{"formula": "Zr2WN2", "sg": "I4/mmm", "case": "spin-orbit: if heavy", "xc": "the bands' velocities (r2SCAN, with PBEsol's spin-orbit correction)", "bare plasma frequency from the r2SCAN functional, after any correction for spin-orbit effects [eV]": 5.01}
{"formula": "NdTiNbO6", "sg": "P21/c", "xc": "r2SCANh", "calculated density [g/cm³]": 5.70, "decomposition energy (negative if stable) [meV per atom]": 10}